a V_O–2H complex near the o-HfO₂(100)/a-SiO₂ interface (at a depth of 0.7 Å in orthorhombic HfO₂, measured from interface 1) was studied in r²SCAN (remark: one site in one model; a metastable level in HSE06; the same calculation in HSE06 missed its lab check), where its transition level above valence band of orthorhombic HfO2 (+2/+1) equals 4.22 eV and its transition level above valence band of orthorhombic HfO2 (+1/0) equals 2.80 eV.
Within TASK, an O vacancy near the interface of orthorhombic HfO2(100) on amorphous Al2O3 (5.1 Å into the amorphous Al2O3 from interface 2, at a site bonded to 3 Al) (remark: one site in one model; a metastable level in HSE06; the same calculation in HSE06 missed its lab check) is found to have a transition level above valence band of orthorhombic HfO2 (+1/0) of 2.81 eV.